First-principles data

formula, symmetry, case, functional, remark, result
Be₅Hf, P6/mmm, r2SCAN-optimized geometry, DFT-PBEsol, -, "product of bulk resistivity and electron mean free path for current along a, with constant mean free path 17.5 ×10⁻¹⁶ Ω m²; ρ₀λ product along c (constant mean free path approximation) 21.0 ×10⁻¹⁶ Ω m²; ρλ product (constant mean free path, from the direction-averaged conductivity) 18.5 ×10⁻¹⁶ Ω m²"
fcc Rh(111) / 4 atomic planes of fcc Ir(111) / fcc Rh(111) junction, -, "layer sequence from the bottom, maximum strain of 0.8%, close-packed rows unrotated, leads aligned with each other", DFT-PBEsol, the same calculation in r2SCAN missed its lab check; an idealized interface; a lower structure may exist, adhesion energy of the Ir/upper Rh interface 5.16 J m-2
elemental silicon (Si), -, "Zn–Fe complex (Zn(Si)–Feᵢ), charge -1, spin 3/2, about C3v symmetry, nucleus: Zn with 4 Si at 2.29 to 2.42 Å and 1 Fe at 2.46 Å, part of the defect, 2.46 Å from the atom with the most spin", r2SCAN on HSE06 geometries, the isotropic part lacks core polarization, isotropic part of the zinc-67 hyperfine coupling -1.26 MHz; axial hyperfine parameter b(⁶⁷Zn) (where A∥ = a + 2b) -0.65 MHz
amorphous In-Zn oxide (In:Zn = 1:1), -, "In atom (bonded to 5 O at 2.05 to 2.59 Å), defect-free, quenched sample 2", LAK on r2SCAN geometries, "such values missed their lab check, which had only other elements; a learned potential made the glass", quadrupole coupling constant C_Q of ¹¹⁵In -200 MHz
neutral Nb atom interacting with a neutral Tl atom in vacuum, -, "zero of energy at infinitely separated atoms, lowest electronic state obtained", scalar-relativistic CCSD(T), "not checked against measurements; lacks spin-orbit coupling, which matters here", interatomic potential at 1.1 Å 182.6 eV; interatomic potential at 1.2 Å 121.0 eV; interatomic potential at 1.3 Å 81.49 eV; interatomic potential at 1.4 Å 55.11 eV; interatomic potential at 1.5 Å 37.29 eV; interatomic potential at 1.6 Å 25.14 eV
wurtzite-structure AlN with 16.7% of its cation sites occupied by In, -, "(0001)-oriented film at -3% biaxial strain, single Al₄₀In₈N₄₈ special quasirandom structure", DFT (r2SCAN), the same calculation in r2SCAN+rVV10 missed its lab check, squared thickness-mode coupling factor k_t² 2.1 %
free-standing (111) slab of polar orthorhombic (Pca21) HfO₂ with 8 cation layers, -, "polar axis ∥ c, H₂O adsorbed on both sides (4 per side per 45 Å² cell), the positive side losing 1 H⁺ per cell to the negative side", LDA on r2SCAN+rVV10 geometries, not checked against measurements; some molecules are loosely bound and turn easily; sensitive to the arrangement of H, vacuum level of the positively polarized surface relative to the negatively polarized surface 1.09 eV
elementary step SiH₂F₂* + * → SiHF₂* + H* on tetragonal MoSi₂(112) with Si termination, -, -, optB88-vdW//rev-vdW-DF2, "the same calculation in rev-vdW-DF2 missed its lab check; the barrier may be too low, as DFT didn't follow the whole path", "forward barrier E_a,fwd, referenced to the adsorbed reactant 0.50 eV; E_a,app (from the gas-phase reactant) 0.20 eV"